DFT results

crystal & space group & functional & total magnetic moment per atom [μB per atom] \\
\hline
tetragonal Sr23Si8XeO40 & P4 & r²SCAN & 0.0 \\